DFT-r2SCAN run on low-density a-InGaZnO4 (ρ = 5.53 g/cm³), O atom (bonded to 2 In and 1 Zn; 3.58 Å from the defect) at interstitial H (charge -1; as a hydroxyl; nearest metals In at 2.6 Å, Ga at 2.6 Å, Ga at 3.1 Å, In at 3.3 Å and Ga at 3.4 Å) (remark: such values missed their lab check; a learned potential made the glass; metals trap two of the electrons, and in HSE06 such forms are almost never as stable as charge +1) finished: electric quadrupole coupling constant C_Q of the O-17 nucleus = 5.15 MHz, quadrupolar asymmetry = 0.41